First-principles data

Task: estimate the r2SCAN ΔSCF result for an O atom (of a hydroxyl; neighbours Ga at 1.94 Å (which has 5 O), Zn at 2.05 Å (5 O); H at 0.967 Å; 0.97 Å from the defect) at interstitial H (charge -1; as a hydroxyl; nearest metals Zn at 2.4 Å, Ga at 2.4 Å, Ga at 2.8 Å, Ga at 3.4 Å and Ga at 3.6 Å) in amorphous InGaZnO4 (cooled at 270 K/ps) (remark: a learned potential made the glass; metals trap two of the electrons, and in HSE06 such forms are almost never as stable as charge +1; includes a lasting rearrangement of the glass; without the cell's charged background, about 0.2 eV higher per unit of positive charge).
Answer: O 1s core-level binding energy shift relative to the O average in the defect-free film 0.99 eV